{"compound": "HfZrTi2S8", "space_group": "C222", "method": "r²SCAN", "remark": "doubtful: the gap is so narrow that the bands may be crossed or inverted", "computed E_g^dir [eV]": 0.044}
{"compound": "ordered Ba1.5Sr0.5OI2", "space_group": "Cm, monoclinic", "system": "-3.6% strain along the [010] axis, no transverse cell relaxation", "method": "HSE06@PBE", "computed E_g^dir [eV]": 4.473}
{"compound": "Mg1 O4 Pt1 Ti1", "space_group": "Imma, orthorhombic", "system": "ε_[001] = -2%, uniaxial", "method": "GGA-PBEsol", "remark": "doubtful: the gap is so narrow that the bands may be crossed or inverted", "computed E_g^dir [eV]": 0.028}
{"compound": "Li6MgCl8", "space_group": "Fm-3m", "method": "GGA-PBE", "computed E_g^dir [eV]": 6.420}
{"compound": "Al2 In1 P3", "space_group": "Cmc21, orthorhombic", "method": "HSE06@PBE", "computed E_g^dir [eV]": 2.646}
{"compound": "zinc-blende gallium nitride", "system": "(001) plane strained biaxially by -2.4%", "method": "GW (G0W0@PBE)", "computed E_g^dir [eV]": 3.029, "measured": "unstrained GaN (zincblende, F-43m): band gap 3.3 eV (extrapolated to 0 K)"}
{"compound": "ordered In0.25Ga0.75S", "space_group": "P3m1, trigonal", "method": "HSE", "computed E_g^dir [eV]": 1.986}
{"compound": "O6 Pb1 Sr1 Zr2", "space_group": "P4/mmm, tetragonal", "method": "GGA-PBEsol", "computed E_g^dir [eV]": 3.103}